Calculated properties

When the point defect O_i⁰ in Ag2IrF6 in P-31m (27-atom supercell) is calculated with TM, the electronic density of states near the Fermi level (within about 0.4 eV) is 0.478 states/eV per atom, the spin polarization P close to the Fermi level is -28.87 %, the net spin magnetization integrated over the cell is 4.196 Bohr magnetons and the max. atomic spin moment ms is 0.845 Bohr magnetons.